First-principles data

Formula & Symmetry & Method & Magnetic moment per atom [μB per atom] \\
\hline
Ir5Rh3Sb8Se6S2 & R3 & DFT-r2SCAN & 0.00 \\
Zn3Tc2Ca & P6/mmm & DFT-PBEsol & 0.00 \\
Mg2TiCl6 & Pnnm & r²SCAN+U+rVV10 & 0.00 \\
Ni15O16 & P-1 & DFT-r2SCAN & 0.00 \\
ZrLu3N4 & Cmmm & DFT-r2SCAN & 0.00 \\
TlPbTiTaS6 & P21/m & DFT-r2SCAN & 0.00 \\
LiScIrAs & F-43m & DFT-r2SCAN & 0.00 \\
WTaPS & Pmm2 & DFT-r2SCAN & 0.00 \\
delafossite AlAgO2 & R-3m & DFT-HSE06 & 0.00 \\
IrOsHfSc & F-43m & DFT-r2SCAN & 0.00 \\
PbNiFe3Sb12 & R-3 & DFT-r2SCAN & 0.00 \\
Al6Pt2Pd & P-3m1 & DFT-PBEsol & 0.00 \\
ThZnF6 & R-3m & DFT-r2SCAN & 0.00 \\
Nb4HfN & P4/nmm & DFT-r2SCAN & 0.00 \\
BiSc2Se & P6_3/mmc & DFT-r2SCAN & 0.00 \\
TiGeF6 & R3 & DFT-r2SCAN & 0.00 \\